## MgSc7Rh2Ag6 in I4mm, No. 107
r²SCAN+rVV10 results
formation enthalpy: -0.44 eV per atom

## Cu2CdSiSe2Te2 in Fmm2, No. 42
MS2 results
remark: doubtful: it includes the strain energy of another functional's geometry
formation enthalpy: -0.20 eV per atom

## Zr4Co in Ibam, No. 72
GAM results
remark: doubtful: it includes the strain energy of another functional's geometry
formation enthalpy: 0.01 eV per atom

## Cu5Zn2Al in I4/mmm
hybrid DFT (HSE06) results
remark: doubtful: it includes the strain energy of another functional's geometry
formation enthalpy: -0.14 eV per atom

## Cs2Cu2Cd2SeS3 in Cm, No. 8
vdW-DF2 results
formation enthalpy: -0.88 eV per atom

## Sn3S5Se in P31m, sheet, 1 layer
r²SCAN+D3(BJ) results
formation enthalpy: -0.50 eV per atom

## NaZr2AsTe2 in R-3m, No. 166
DFT (PBEsol) results
formation enthalpy: -1.08 eV per atom

## YAuCuSi2 in I-4m2, No. 119
DFT (r2SCAN) results
formation enthalpy: -0.63 eV per atom

## ScZr8 in I4/mmm, No. 139
DFT (PBEsol) results
formation enthalpy: 0.03 eV per atom

## orthorhombic YFO
TM results
remark: doubtful: it includes the strain energy of another functional's geometry
formation enthalpy: -2.56 eV per atom

## Sc3Ag2RhGe3 in Amm2, No. 38
TM results
remark: doubtful: it includes the strain energy of another functional's geometry
formation enthalpy: -0.74 eV per atom

## Sc5SbAs3S in Imm2, No. 44
MACE-MPA-0 (machine-learned potential) results
formation enthalpy: -1.37 eV per atom